CsScS2 in C2/c was studied in HSE06, where its computed least direct gap equals 3.83 eV and its computed band gap with spin-orbit coupling equals 3.82 eV.

Within HSE06, SrCN2 in Pa-3 is found to have a computed least direct gap of 5.90 eV and a computed band gap with spin-orbit coupling of 5.66 eV.

Zn7Ge(SH)12F4 in C2 was studied in HSE06, where its computed least direct gap equals 4.80 eV and its computed band gap with spin-orbit coupling equals 4.62 eV.

Within r2SCAN, Se4S in P3221 is found to have a computed least direct gap of 1.78 eV.

Within HSE06, Ti2Sn2WMoO14 in P-1 is found to have a computed least direct gap of 3.05 eV and a computed band gap with spin-orbit coupling of 3.05 eV.

Within HSE06, ZnAl2SiAs4 in I-42m is found to have a computed least direct gap of 1.95 eV, a computed band gap with spin-orbit coupling of 1.87 eV, a density of 4.16 g/cm³ and an energy above competing phases of 5 meV/atom.

Within HSE06, Na3Li(C2O4)2 in P1 is found to have a computed least direct gap of 5.15 eV.

BaNbF6 in C2/m was studied in HSE06, where its computed least direct gap equals 2.30 eV.